compound, symmetry, system, method, remark, result
ordered Sn0.7Si0.3, Imm2, +2% biaxial strain in the (001) plane, PET-OMAD-S (machine-learned potential), -, volume 24.2 Å³/atom
aluminium niobate (AlNbO4), P-4m2, -, LAK, doubtful, mean electron effective mass 0.83 m_e